First-principles data

trigonal YSc2Ga3N6 (space group P3m1), at p = 9 GPa
functional: DFT-PBEsol
V/N: 10.4 A^3/atom

Al3P2As (space group Imm2)
functional: GFN1-xTB (tight binding)
V/N: 21.4 A^3/atom